Simulation summary

When Mg2CoI6 [No. 162] is calculated with r2SCAN+U+rVV10, the ab-plane hole mass is 1.9 m_0 and the hole effective mass along c is 2.0 m_0. We ran r2SCAN+U on Fe3P6O20 [No. 20] and found that its hole eff. mass (a direction) is 2.7 m_0 and its hole effective mass along b is 4.0 m_0. We ran r2SCAN+rVV10 on KIn4I5 [No. 87] and found that its ab-plane hole mass is 0.74 m_0 and its hole effective mass along c is 0.27 m_0. We ran r2SCAN+rVV10 on Ca2P2Se6 [No. 148] and found that its ab-plane hole mass is 2.5 m_0 and its hole effective mass along c is 5.5 m_0. When K2TlSmI6 [No. 146] is calculated with r2SCAN+rVV10, the ab-plane hole mass is 1.8 m_0 and the hole effective mass along c is 3.4 m_0. When K3AlBi2 [No. 72] is calculated with r2SCAN+rVV10, the hole effective mass along c is 0.61 m_0, the hole eff. mass (a direction) is 2.8 m_0 and the hole effective mass along b is 6.2 m_0. We ran r2SCAN+rVV10 on C14H14CoN8O2 [P21/c] and found that its hole effective mass along b is 1.7 m_0 and its hole effective mass along c is 2.4 m_0. When BaSr2PbF8 [No. 139] is calculated with r²SCAN, the ab-plane hole mass is 2.8 m_0. When CaY2Si3O10 [No. 2] is calculated with r²SCAN, the hole mass 10° off [1−10] is 3.4 m_0 and the hole mass 11° off [110] is 13 m_0. We ran r2SCAN+rVV10 on KLiBaCl4 [No. 11] and found that its hole effective mass along b is 0.56 m_0, its hole effective mass mh* at 8° from the (001) normal is 15 m_0 and its hole mass 8° off the a-axis is 16 m_0. When C5H5N9O6 [No. 2] is calculated with r2SCAN+rVV10, the hole mass 5° off [01−1] is 2.2 m_0 and the hole mass 33° off [111] is 26 m_0. When LaTa3O9 [No. 11] is calculated with r²SCAN, the hole effective mass along b is 3.3 m_0, the hole effective mass mh* at 29° from the (001) normal is 3.7 m_0 and the hole mass 29° off the a-axis is 27 m_0. We ran r2SCAN+U on SnVSbO6 [P-31c] and found that its ab-plane hole mass is 3.7 m_0. When silver tetrachloroaluminate [No. 82] is calculated with r2SCAN+rVV10, the ab-plane hole mass is 4.5 m_0 and the hole effective mass along c is 14 m_0. We ran r2SCAN+rVV10 on Rb3CaGe2Cl9 [No. 164] and found that its ab-plane hole mass is 0.61 m_0 and its hole effective mass along c is 0.57 m_0. When Sr4N2S [No. 63] is calculated with r²SCAN, the hole eff. mass (a direction) is 0.64 m_0, the hole effective mass along b is 2.4 m_0 and the hole effective mass along c is 4.0 m_0.